DFT results

Q: What does HSE06 give for the (001) surface of TiIrGe [Pnma] (3.7 Å film) (remark: doubtful: it includes the strain energy of another functional's geometry)?
A: The surface energy is 1.92 J/m2.

Q: What does r2SCAN give for the (100) surface plane of NaPSe3 [P-1] (slab thickness = 11.8 Å)?
A: The surface energy is 0.13 J/m2.